First-principles data

crystal & case & theory & remark & result \\
\hline
hexagonal boron nitride & Mg$_{B}$-O$_{N}$ associate, at the measured lattice, charge -1, spin 1/2, about Cs symmetry, nucleus: N with 2 B at 1.38 to 1.39 Å and 1 Mg at 1.92 Å, 3.93 Å from the atom with the most spin, mean of 2 alike & PBEsol on HSE06 geometries & - & isotropic ¹⁴N hfcc 1.00 MHz; ¹⁴N dipolar HFCC A$_{dip}$ (A∥ = A$_{iso}$ + 2A_dip) 0.19 MHz; e²Qq/h (¹⁴N) -2.91 MHz; spin-up minus spin-down electron count in the atom's Voronoi cell 0.002 electrons \\
aluminum nitride & Ti$_{Al}$-Y$_{Al}$ associate, charge 0, spin 1/2, about Cs symmetry, nucleus: N with 2 Al at 1.84 Å, 1 Ti at 2.01 Å and 1 Y at 2.16 Å, 2.01 Å from the atom with the most spin & r2SCAN on HSE06 geometries & in a test radical the isotropic part was over 25% off the all-electron value & isotropic ¹⁴N hfcc -1.42 MHz; ¹⁴N dipolar HFCC A$_{dip}$ (A∥ = A$_{iso}$ + 2A_dip) 1.85 MHz \\